BaSrPtAu (P3m1) by DFT-r2SCAN => quadrupole coupling size (Au) 641 MHz, highest NQR line (Au) 320 MHz
orthorhombic InCd$_2$Au$_2$CuY$_3$ (Amm2, orthorhombic) by DFT-r2SCAN => quadrupole coupling size (Au) 276 MHz, highest NQR line (Au) 138 MHz
rhombohedral Bi$_2$AuK$_2$Rb$_3$ (R$\bar{3}$m, rhombohedral) by r2SCAN+rVV10 => quadrupole coupling size (Au) 596 MHz, highest NQR line (Au) 298 MHz
monoclinic ZnAuSr (C2/m, monoclinic) by DFT-r2SCAN => quadrupole coupling size (Au) 151 MHz, highest NQR line (Au) 77.9 MHz
CsAuSe2S (C2/c) by r2SCAN+rVV10 => quadrupole coupling size (Au) 642 MHz, highest NQR line (Au) 321 MHz
orthorhombic Zn$_2$PtIr$_2$MgY$_3$ (Amm2, orthorhombic) by DFT-r2SCAN => quadrupole coupling size (Ir) 399 MHz, highest NQR line (Ir) 204 MHz, field gradient Vzz (Pt) -14.8 ×10²¹ V/m², field gradient's asymmetry (Pt) 0.62
KHgMnBr6 (P-31c) by r2SCAN+U+rVV10 => quadrupole coupling size (Hg) 10.1 MHz, highest NQR line (Hg) 5.06 MHz
orthorhombic InZn$_2$Ir$_2$NiZr$_3$ (Amm2, orthorhombic) by DFT-r2SCAN => quadrupole coupling size (Ir) 636 MHz, highest NQR line (Ir) 320 MHz
Ca2CoPt3Ge4 (P-4m2) by DFT-r2SCAN => quadrupole coupling size (Co) 23.7 MHz, highest NQR line (Co) 5.08 MHz
monoclinic AuPt$_4$Pd$_2$ (C2/m, monoclinic) by DFT-r2SCAN => quadrupole coupling size (Au) 22.3 MHz, highest NQR line (Au) 11.1 MHz
trigonal Hg$_2$RbCs$_3$Cl$_8$ (P$\bar{3}$m1, trigonal) by r2SCAN+rVV10 => quadrupole coupling size (Hg) 196 MHz, highest NQR line (Hg) 98.0 MHz
orthorhombic GaHgCs$_2$I$_3$ (Immm, orthorhombic) by r2SCAN+rVV10 => quadrupole coupling size (Hg) 719 MHz, highest NQR line (Hg) 359 MHz